Q: What does DFT (r2SCAN) give for a Zn atom (bonded to 4 O; 3.28 Å from the defect) at an O vacancy (charge +2; the missing O was bonded to 3 In and 1 Zn; nearest metals In at 1.8 Å, Zn at 2.2 Å, In at 2.4 Å, In at 2.6 Å and Zn at 3.3 Å) in a-InGaZnO$_4$ (cooling rate 270 K/ps) (remark: not checked against measurements; a learned potential made the glass; includes a lasting rearrangement of the glass; without the cell's charged background, about 0.2 eV higher per unit of positive charge; with the core hole its sign may differ)?
A: The initial-state Zn 1s core-level shift (CLS) from the mean Zn binding energy in the defect-free film is 0.08 eV and the initial-state ΔBE(Zn 1s) vs. the same atom without the defect is 0.10 eV.